DFT results

| Formula | Symmetry | System | Method | Remark | Result |
|---|---|---|---|---|---|
| SnGeSi6 | Pmm2 | at 3 GPa | PET-OMAD-S (machine-learned potential) | without LO-TO splitting | maximum zone-center phonon frequency (no LO-TO splitting) 495 cm-1 |
| rhombohedral Rb4HgP2 | R-3m | - | r²SCAN | - | harmonic average of the effective mass of holes over crystal directions 2.051 m_0 |
| Nb4C3N | Fmm2 | - | r²SCAN+SOC | - | cell volume per atom 11.4 A^3/atom |
| tetragonal Ga2AlP2As | I-4m2 | -2.25% (001) biaxial strain, out-of-plane dimension fixed | HSE | - | calculated bandgap 1.94 eV |
| MnP-type ZrTe | - | - | LDA | - | mean density of states in a window of roughly ±0.2 eV centred on E_F 0.435 states/eV per atom |
| PdNiB2 | Pmn21 | - | vdW-DF3-opt1 | - | mean density of states in a window of roughly ±0.2 eV centred on E_F 0.394 states/eV per atom |
| HfAuMg2 | F-43m | - | LDA (VWN) | doubtful | mean magnitude of the group velocity on the Fermi surface 4.950 10⁵ m/s |
| tetragonal Pt4Pd3Si | I4/mmm | - | r²SCAN+D3(BJ)-ATM+SOC | - | cell volume per atom 14.6 A^3/atom |
| trigonal Cu3CdZn2O6 | P3m1 | - | r²SCAN | - | lowest optical-branch frequency at the BZ center (negative for an imaginary mode) -28.69 cm-1 |
| rutile MoO2 | P42/mnm | - | GGA-PBEsol | - | lowest optical-branch frequency at the BZ center (negative for an imaginary mode) 145.8 cm-1 |
| monoclinic Sb6S3Se2Te4 | Cm | - | PET-OMat-S+D3(BJ) (machine-learned potential) | - | bulk elastic modulus 34 GPa |
| tetragonal Li2MnSnSe4 | I-4 | - | BLYP | doubtful | harmonic average of the effective mass of holes over crystal directions 1.322 m_0 |